1. gaseous LuCl2⁻, singlet, anion of: lutetium dichloride: ωB97X-D3(BJ) Lu-Cl distance (center to ligand) 2.474 Å, Cl-Lu-Cl angle 175 degrees